PBE run on GaIn3Sb2As2 (space group Pmm2) (remark: doubtful: it includes the strain energy of another functional's geometry) finished: ΔH_mix relative to GaIn₃As₄ (Pmm2) and GaIn₃Sb₄ (Pmm2) = 21.08 meV per atom
PBE run on orthorhombic Ga₂In₆SbAs₇ (space group Amm2) (remark: doubtful: it includes the strain energy of another functional's geometry) finished: ΔH_mix relative to GaIn₃As₄ (Pmm2) and GaIn₃Sb₄ (Pmm2) = 4.272 meV per atom